Simulation summary

## Sn on free-standing 1L h-BN with a V_B whose 3 under-coordinated rim atoms are replaced by O
rev-vdW-DF2 on r2SCAN+rVV10 geometries results
remark: the same calculation in r2SCAN+rVV10 missed its lab check
binding strength at the deepest site, measured from the isolated atom (positive if bound): 0.55 eV
penetration transition-state energy vs. free atom: 4.06 eV
most favourable site energy, adatom on the perfect sheet taken as zero: -0.03 eV
energy of the penetration transition state referenced to the adatom on the pristine sheet: 4.58 eV

## one Zr atom on free-standing pristine monolayer 1H-MoS2
HSE06+rVV10 on r2SCAN+rVV10 geometries results
remark: the same calculation in r2SCAN+rVV10 missed its lab check; a lower state that displaces an atom of the sheet isn't counted
binding strength at the deepest site, measured from the isolated atom (positive if bound): 3.13 eV

## one Zr atom on free-standing pristine monolayer 1T-SnS2
RPBE on r2SCAN+rVV10 geometries results
remark: the same calculation in r2SCAN+rVV10 missed its lab check; may not be converged
binding strength at the deepest site, measured from the isolated atom (positive if bound): 8.09 eV
penetration transition-state energy vs. free atom: -4.43 eV

## one Sn atom on free-standing monolayer 1H-TaS2 with one S vacancy in the upper face
rev-vdW-DF2 results
remark: the same calculation in r2SCAN+rVV10 missed its lab check
binding strength at the deepest site, measured from the isolated atom (positive if bound): 3.44 eV
penetration transition-state energy vs. free atom: 1.22 eV
adsorption energy at the most stable site relative to bulk Sn, negative if more stable than the bulk: -0.15 eV
formation energy of the pass-through transition state, referenced to bulk Sn: 4.51 eV
most favourable site energy, adatom on the perfect sheet taken as zero: 0.44 eV
energy of the penetration transition state referenced to the adatom on the pristine sheet: 5.11 eV

## nickel monosilicide (Pnma), aluminum–oxygen pair, where aluminum replaces silicon and oxygen is displaced from the center of a vacant nickel site,, MnP prototype, 96-site cell, pair distance d = 4.46 Å vs 3.75 Å between their ideal sites, no host neighbors in common, O 3-fold coordinated by Si
PBEsol on rescaled r2SCAN geometries results
remark: not checked against measurements; may include binding to the vacancy beside O
binding energy of the complex (positive if association is favoured): 0.067 eV

## aluminum (Fm-3m), complex of substitutional Ru_Al with off-centre F_Al, 108-site cell, d_pair = 3.42 Å, site-to-site distance 2.82 Å, 1 host neighbor in common, CN(F–Al) = 3
RPBE on rescaled r2SCAN geometries results
remark: the same calculation in r2SCAN missed its lab check on indium's pairs in Cu and Ag; takes r2SCAN's k-mesh correction, which is too large for this functional; may include binding to the vacancy beside F; may not be converged with the k-mesh
binding energy of the complex (positive if association is favoured): 0.065 eV

## one Ag adatom on free-standing monolayer 1H-MoS2 with two S vacancies, one per face at the closest possible separation, under 4% biaxial tensile strain
RPBE on r2SCAN+rVV10 geometries results
remark: the same calculation in r2SCAN+rVV10 missed its lab check
binding strength at the deepest site, measured from the isolated atom (positive if bound): 1.80 eV
penetration transition-state energy vs. free atom: 0.20 eV
most favourable site energy, adatom on the perfect sheet taken as zero: -1.71 eV
energy of the penetration transition state referenced to the adatom on the pristine sheet: 0.29 eV

## single Cr atom on free-standing graphene with a V_C monovacancy, 2% biaxial tensile strain
RPBE on r2SCAN+rVV10 geometries results
remark: the same calculation in r2SCAN+rVV10 missed its lab check
binding strength at the deepest site, measured from the isolated atom (positive if bound): 6.18 eV
penetration transition-state energy vs. free atom: -3.27 eV

## copper (Fm-3m), Mo_Cu–F_Cu defect pair, periodic simulation cell of 108 sites
DFT-r2SCAN results
remark: this method missed its lab check on indium's pairs in Cu and Ag
binding energy E_b in the most energetically favorable arrangement identified (positive values indicate attraction): 0.220 eV

## one Cr atom on a free-standing 1H-MoSe2 sheet missing one complete MoSe_6 trigonal prism
rev-vdW-DF2 on r2SCAN+rVV10 geometries results
remark: the same calculation in r2SCAN+rVV10 missed its lab check; the empty opening is metastable; a lower state that displaces an atom of the sheet isn't counted
binding strength at the deepest site, measured from the isolated atom (positive if bound): 4.68 eV
most favourable site energy, adatom on the perfect sheet taken as zero: -3.54 eV

## nickel monoaluminide (Pm-3m), C_Ni–C_Ni pair (both C atoms off-center), CsCl-type, 108-site cell, d(pair) = 3.62 Å, d(lattice sites) = 4.96 Å, 1 shared host NN, 1 Ni + 4 Al around each C
RPBE on rescaled r2SCAN geometries results
remark: not checked against measurements; the lone C has another site of nearly the same energy; may include binding to the vacancy beside C
binding energy of the complex (positive if association is favoured): 0.008 eV

## one copper atom on free-standing monolayer 1H-WS2 with one tungsten vacancy
RPBE on r2SCAN+rVV10 geometries results
remark: the same calculation in r2SCAN+rVV10 missed its lab check
binding strength at the deepest site, measured from the isolated atom (positive if bound): 3.83 eV
penetration transition-state energy vs. free atom: -3.76 eV
most favourable site energy, adatom on the perfect sheet taken as zero: -3.29 eV
energy of the penetration transition state referenced to the adatom on the pristine sheet: -3.22 eV

## one V atom on free-standing graphene with a divacancy whose 4 rim atoms each carry one H
r2SCAN+rVV10 results
remark: this method missed its lab check
binding strength at the deepest site, measured from the isolated atom (positive if bound): 2.19 eV
penetration transition-state energy vs. free atom: -1.35 eV
adsorption energy at the most stable site relative to bulk V, negative if more stable than the bulk: 2.72 eV
formation energy of the pass-through transition state, referenced to bulk V: 3.56 eV
most favourable site energy, adatom on the perfect sheet taken as zero: -1.11 eV
energy of the penetration transition state referenced to the adatom on the pristine sheet: -0.27 eV

## one K atom on unsupported 1T-PtSe2 monolayer with one missing Pt atom
r2SCAN+rVV10 results
remark: this method missed its lab check; a much deeper state that heals the lattice may be missing
binding strength at the deepest site, measured from the isolated atom (positive if bound): 2.98 eV
adsorption energy at the most stable site relative to bulk K, negative if more stable than the bulk: -2.06 eV
most favourable site energy, adatom on the perfect sheet taken as zero: -0.95 eV

## Mn adatom on free-standing 1L 1H-MoTe2 with one top-face Te atom exchanged for O
RPBE on r2SCAN+rVV10 geometries results
remark: the same calculation in r2SCAN+rVV10 missed its lab check
binding strength at the deepest site, measured from the isolated atom (positive if bound): 1.36 eV
penetration transition-state energy vs. free atom: 0.11 eV
most favourable site energy, adatom on the perfect sheet taken as zero: -1.19 eV
energy of the penetration transition state referenced to the adatom on the pristine sheet: 0.29 eV

## single Li atom on freestanding pristine monolayer 1T-HfSe2
HSE06+rVV10 on r2SCAN+rVV10 geometries results
remark: the same calculation in r2SCAN+rVV10 missed its lab check
binding strength at the deepest site, measured from the isolated atom (positive if bound): 2.63 eV

## one In atom on free-standing graphene with a V_1 defect (single C vacancy)
HSE06+rVV10 on r2SCAN+rVV10 geometries results
remark: the same calculation in r2SCAN+rVV10 missed its lab check
binding strength at the deepest site, measured from the isolated atom (positive if bound): 2.68 eV
penetration transition-state energy vs. free atom: 1.06 eV
most favourable site energy, adatom on the perfect sheet taken as zero: -1.74 eV
energy of the penetration transition state referenced to the adatom on the pristine sheet: 2.00 eV

## one V atom on free-standing monolayer 1H-MoS2 with one Mo vacancy
r2SCAN+rVV10 results
remark: this method missed its lab check
binding strength at the deepest site, measured from the isolated atom (positive if bound): 12.26 eV
penetration transition-state energy vs. free atom: -6.35 eV
adsorption energy at the most stable site relative to bulk V, negative if more stable than the bulk: -7.35 eV
formation energy of the pass-through transition state, referenced to bulk V: -1.44 eV
most favourable site energy, adatom on the perfect sheet taken as zero: -9.82 eV
energy of the penetration transition state referenced to the adatom on the pristine sheet: -3.91 eV

## single W atom on freestanding 1T-HfS2 monolayer with one S vacancy in the top S layer
rev-vdW-DF2 on r2SCAN+rVV10 geometries results
remark: the same calculation in r2SCAN+rVV10 missed its lab check
binding strength at the deepest site, measured from the isolated atom (positive if bound): 5.37 eV
penetration transition-state energy vs. free atom: -3.25 eV
most favourable site energy, adatom on the perfect sheet taken as zero: -0.20 eV
energy of the penetration transition state referenced to the adatom on the pristine sheet: 1.92 eV

## one Al atom on free-standing graphene with a divacancy rebuilt as three pentagons and three heptagons
HSE06+rVV10 on r2SCAN+rVV10 geometries results
remark: the same calculation in r2SCAN+rVV10 missed its lab check
binding strength at the deepest site, measured from the isolated atom (positive if bound): 2.82 eV
penetration transition-state energy vs. free atom: 1.47 eV
most favourable site energy, adatom on the perfect sheet taken as zero: -1.68 eV
energy of the penetration transition state referenced to the adatom on the pristine sheet: 2.61 eV

## single Ni atom on freestanding pristine monolayer 1T-PtS2
rev-vdW-DF2 on r2SCAN+rVV10 geometries results
remark: the same calculation in r2SCAN+rVV10 missed its lab check
binding strength at the deepest site, measured from the isolated atom (positive if bound): 3.17 eV

## Ca adatom on a free-standing 1H-WS2 monolayer with a V_S2 column vacancy (top and bottom S of the same column missing)
HSE06+rVV10 on r2SCAN+rVV10 geometries results
remark: the same calculation in r2SCAN+rVV10 missed its lab check
binding strength at the deepest site, measured from the isolated atom (positive if bound): 3.28 eV
penetration transition-state energy vs. free atom: 3.86 eV
most favourable site energy, adatom on the perfect sheet taken as zero: -2.32 eV
energy of the penetration transition state referenced to the adatom on the pristine sheet: 4.82 eV

## lone Nb atom on a free-standing graphene membrane with a divacancy, 4 of its perimeter carbon atoms being replaced by N
r2SCAN+rVV10 results
remark: this method missed its lab check
binding strength at the deepest site, measured from the isolated atom (positive if bound): 7.97 eV
penetration transition-state energy vs. free atom: -7.10 eV
adsorption energy at the most stable site relative to bulk Nb, negative if more stable than the bulk: -1.21 eV
formation energy of the pass-through transition state, referenced to bulk Nb: -0.34 eV
most favourable site energy, adatom on the perfect sheet taken as zero: -6.73 eV
energy of the penetration transition state referenced to the adatom on the pristine sheet: -5.86 eV

## lone Co atom on a free-standing graphene membrane with a divacancy, 4 of its perimeter carbon atoms being replaced by O
HSE06+rVV10 on r2SCAN+rVV10 geometries results
remark: the same calculation in r2SCAN+rVV10 missed its lab check
binding strength at the deepest site, measured from the isolated atom (positive if bound): 1.08 eV
most favourable site energy, adatom on the perfect sheet taken as zero: -0.81 eV

## Au adatom on free-standing 1L 1H-WS2 with a V_W + 3V_S defect complex of adjacent sites, cut from the upper face
rev-vdW-DF2 on r2SCAN+rVV10 geometries results
remark: the same calculation in r2SCAN+rVV10 missed its lab check
binding strength at the deepest site, measured from the isolated atom (positive if bound): 3.08 eV
penetration transition-state energy vs. free atom: -2.52 eV
most favourable site energy, adatom on the perfect sheet taken as zero: -2.26 eV
energy of the penetration transition state referenced to the adatom on the pristine sheet: -1.70 eV

## single Ca atom on suspended single-layer 1H-MoSe2 with one V_Se in the top face
HSE06+rVV10 on r2SCAN+rVV10 geometries results
remark: the same calculation in r2SCAN+rVV10 missed its lab check
binding strength at the deepest site, measured from the isolated atom (positive if bound): 4.06 eV
penetration transition-state energy vs. free atom: 1.31 eV

## one Ag atom on free-standing intact monolayer h-BN under 2% biaxial tension
rev-vdW-DF2 on r2SCAN+rVV10 geometries results
remark: the same calculation in r2SCAN+rVV10 missed its lab check
binding strength at the deepest site, measured from the isolated atom (positive if bound): 0.19 eV
penetration transition-state energy vs. free atom: 8.38 eV

## Sb (single atom) / free-standing pristine 1L 1H-MoSe2
RPBE on r2SCAN+rVV10 geometries results
remark: the same calculation in r2SCAN+rVV10 missed its lab check
binding strength at the deepest site, measured from the isolated atom (positive if bound): -0.07 eV
penetration transition-state energy vs. free atom: 4.93 eV

## single Y atom on free-standing monolayer 1H-MoS2 doped with O at both S sites of one column
HSE06+rVV10 on r2SCAN+rVV10 geometries results
remark: the same calculation in r2SCAN+rVV10 missed its lab check
binding strength at the deepest site, measured from the isolated atom (positive if bound): 4.15 eV
penetration transition-state energy vs. free atom: -0.62 eV
most favourable site energy, adatom on the perfect sheet taken as zero: -1.56 eV
energy of the penetration transition state referenced to the adatom on the pristine sheet: 1.97 eV

## one Ni atom on a free-standing h-BN sheet, one layer thick, with a 21.8° grain boundary built from 5-7 dislocation cores with B-B bonds
HSE06+rVV10 on r2SCAN+rVV10 geometries results
remark: the same calculation in r2SCAN+rVV10 missed its lab check
binding strength at the deepest site, measured from the isolated atom (positive if bound): 0.75 eV
penetration transition-state energy vs. free atom: 0.85 eV
most favourable site energy, adatom on the perfect sheet taken as zero: -0.52 eV
energy of the penetration transition state referenced to the adatom on the pristine sheet: 1.08 eV

## Bi adatom on a free-standing 1H-WS2 monolayer with a V_S2 column vacancy (top and bottom S of the same column missing)
HSE06+rVV10 on r2SCAN+rVV10 geometries results
remark: the same calculation in r2SCAN+rVV10 missed its lab check; a lower state that displaces an atom of the sheet isn't counted
binding strength at the deepest site, measured from the isolated atom (positive if bound): 2.74 eV
most favourable site energy, adatom on the perfect sheet taken as zero: -2.42 eV

## one Al atom on suspended single-layer 1H-WSe2 with a pair of neighbouring V_Se in the upper face
HSE06+rVV10 on r2SCAN+rVV10 geometries results
remark: the same calculation in r2SCAN+rVV10 missed its lab check
binding strength at the deepest site, measured from the isolated atom (positive if bound): 3.19 eV
penetration transition-state energy vs. free atom: -0.03 eV
most favourable site energy, adatom on the perfect sheet taken as zero: -2.15 eV
energy of the penetration transition state referenced to the adatom on the pristine sheet: 1.01 eV